First-principles data

| crystal | symmetry | case | experiment | functional | calculated widest gap near the Fermi level [eV] | calculated gap between filled and empty levels [eV] |
|---|---|---|---|---|---|---|
| NaCuZrTe3 | Pnma, #62 | - | - | r²SCANh | 0.703 | 0.703 |
| HfTiO4 (hafnium titanate) | Pnc2, #30 | neutral antisite Ti on the Hf sublattice, supercell size: 24 atoms | HfTiO4 (orthorhombic, Pbcn): optical gap 3.42 eV (film, as deposited, indirect allowed transition, XPS Hf:Ti 0.48:0.52, optical absorption) | HISS | 5.238 | 5.238 |